Calculated properties

We ran SevenNet-l3i5 (machine-learned potential) on In2 Y2 Zr1 (Immm, no. 71) (remark: doubtful: it relaxed to a cell whose proportions differ from the given one's by over 8%) and found that its bulk modulus is 65 GPa.